Within LDA, P_O in AgCsO (No. 139) (1 in 12) (remark: doubtful: it includes the strain energy of another functional's geometry) is found to have a ΔE_sub of 3.11 eV.
Within revPBE, Zn_In in InMo3Te3 (No. 176) (1 in 4) (remark: doubtful: it includes the strain energy of another functional's geometry) is found to have a ΔE_sub of 0.83 eV.
Within PBE+D3, In_Li in LiB4Ge (No. 47) (1 in 4) (remark: doubtful: it includes the strain energy of another functional's geometry) is found to have a ΔE_sub of 1.53 eV.
Pb substituting for Li in rock-salt LiCl (Fm-3m) (1 in 16) was studied in GGA-PBEsol, where its ΔE_sub equals 5.27 eV.
Ge_Ga in GaIn3Se3S (No. 156) (1 in 4) was studied in PET-OMat-S+D3(BJ) (machine-learned potential), where its ΔE_sub equals 1.17 eV.
Within GGA-PBE, Nb_Ta in Al6TaTi (No. 65) (1 in 4) is found to have a ΔE_sub of -0.38 eV.
P_As (site 2 of 6) in GaIn2As3 (No. 156) (1 in 18) was studied in GGA-PBE (remark: doubtful: it includes the strain energy of another functional's geometry), where its ΔE_sub equals -0.11 eV.
Within MACE-MPA-0 (machine-learned potential), O substituting for N (site 4 of 4) in GeSi2N4 (R3m) (1 in 16) is found to have a ΔE_sub of -1.85 eV.
Within PET-MAD-S 1.6 (machine-learned potential), S_Se in pyrite-type osmium diselenide (1 in 16) is found to have a ΔE_sub of -0.19 eV.
Ge substituting for Ga in GaAl3O6 (R3) (1 in 4) was studied in GGA-PBE (remark: doubtful: it includes the strain energy of another functional's geometry), where its ΔE_sub equals 2.77 eV.
C_Si in Pd2SiGe (No. 26) (1 in 8) was studied in PET-OMat-S (machine-learned potential), where its ΔE_sub equals 4.13 eV.
Cu_Zn in Mn2ZnSe4 (No. 141) (1 in 4) was studied in GGA-PBE, where its ΔE_sub equals 0.51 eV.
Si substituting for As (site 2 of 4) in GaAl5As6 (Pmm2) (1 in 12) was studied in GGA-PBEsol, where its ΔE_sub equals 1.80 eV.
Within LAK, Pb_Y in Ga2InYN4 (No. 82) (1 in 4) (remark: doubtful: it includes the strain energy of another functional's geometry) is found to have a ΔE_sub of 5.11 eV.
Within PET-MAD-S 1.6 (machine-learned potential), B substituting for Si (site 1 of 3) in GeSi3 (P-6m2) (1 in 24) is found to have a ΔE_sub of 0.76 eV.
Within GGA-PBEsol, Pb_Ga (site 3 of 3) in Al2Ga3As4Sb (No. 8) (1 in 9) (remark: doubtful) is found to have a ΔE_sub of 1.33 eV.
Within r²SCAN, K substituting for Rb in cubic RbCdF3 (Pm-3m) (1 in 8) (remark: doubtful) is found to have a ΔE_sub of 0.17 eV.
Within GGA-PBEsol, Ni_Ir in Ir2Sr (No. 227) (1 in 16) (remark: doubtful: it includes the strain energy of another functional's geometry) is found to have a ΔE_sub of 0.10 eV.
Within WC, Ag_Mg in magnesium metagermanate ilmenite (1 in 8) (remark: doubtful: it includes the strain energy of another functional's geometry) is found to have a ΔE_sub of 6.79 eV.
Within LAK, In_Mg (12-fold site) in La2Mg17 (No. 194) (1 in 34) (remark: doubtful: it includes the strain energy of another functional's geometry) is found to have a ΔE_sub of -0.58 eV.
Within MACE-MPA-0+D3(BJ) (machine-learned potential), Ge_N (site 2 of 2) in In3NP2 (No. 6) (1 in 4) is found to have a ΔE_sub of 0.53 eV.
Within GGA-PBE, S_P (next to 3 Zn and 6 Zr) in ZnZrP (No. 157) (1 in 9) is found to have a ΔE_sub of 0.73 eV.
Cu_Zn (site 2 of 4) in Zn4Mg2S3Se3 (No. 156) (1 in 12) was studied in LDA (remark: doubtful: it includes the strain energy of another functional's geometry), where its ΔE_sub equals 1.79 eV.
Te substituting for Br in Al2Se2ClBr (Pmm2) (under -1.2% of biaxial strain in the (001) plane (on the ordered crystal's own axes), 1 in 4) was studied in PBE+D3(BJ), where its ΔE_sub equals 2.48 eV.
Ga_Si (6-fold site) in Ge3Si3N8 (No. 166) (1 in 6) was studied in PET-OMat-S (machine-learned potential), where its ΔE_sub equals 3.19 eV.
Sn_As (site 1 of 2) in Al5P3As2 (No. 160) (1 in 6) was studied in revPBE+D3(BJ) (remark: doubtful: it includes the strain energy of another functional's geometry), where its ΔE_sub equals 2.55 eV.
Au_Pd (site 1 of 2) in Pd3Na (No. 139) (1 in 24) was studied in GGA-PBE (remark: doubtful: it includes the strain energy of another functional's geometry), where its ΔE_sub equals -0.47 eV.
Within r2SCAN+D3(BJ), Cd_In in a sheet of indium(II) telluride (InTe) (1 in 18) (remark: doubtful: it includes the strain energy of another functional's geometry) is found to have a ΔE_sub of 0.89 eV.
In substituting for Al in Ti2AlN (P63/mmc) (1 in 8) was studied in GGA-PBE, where its ΔE_sub equals 0.53 eV.
As substituting for Te in Ga2TeSe (R3m) (under -1% of biaxial strain in the (0001) plane (on the ordered crystal's own axes), 1 in 7) was studied in optB88-vdW (remark: doubtful: it includes the strain energy of another functional's geometry), where its ΔE_sub equals 0.63 eV.
Within MACE-MPA-0 (machine-learned potential), As_Sn (site 1 of 3) in Sn3CuAu2 (No. 164) (1 in 18) is found to have a ΔE_sub of 0.42 eV.
Within GGA-PBE, Te_P (next to 1 Al and 3 Ga) in AlGaP2 (No. 160) (1 in 14) (remark: doubtful: it includes the strain energy of another functional's geometry) is found to have a ΔE_sub of 1.48 eV.